Simulation summary

Within harmonic transition-state theory on optB88-vdW//rev-vdW-DF2, the reaction CH3CHCHC* → CH3CCHC* + H* on Ru(10-11) (remark: the same calculation in rev-vdW-DF2 missed its lab check on barriers) is found to have a log10 of the forward rate constant in s⁻¹ (200 °C) of 9.7, a log10 of the forward rate constant in s⁻¹ (300 °C) of 10.3, a log10 of the forward rate constant in s⁻¹ (400 °C) of 10.7 and a log10 of the backward rate constant in s⁻¹ (300 °C, per site at unit coverages) of 7.3.

Within harmonic transition-state theory on rev-vdW-DF2, the elementary step CH2C(C)CH2* + O* → CH2C(C)CH* + OH* on Mo(111) (remark: this method missed its lab check on barriers) is found to have a log10 of the forward rate constant in s⁻¹ (200 °C, per site at unit coverages) of 4.2, a log10 of the forward rate constant in s⁻¹ (300 °C, per site at unit coverages) of 5.7, a log10 of the forward rate constant in s⁻¹ (400 °C, per site at unit coverages) of 6.8 and a log10 of the backward rate constant in s⁻¹ (300 °C, per site at unit coverages) of 6.8.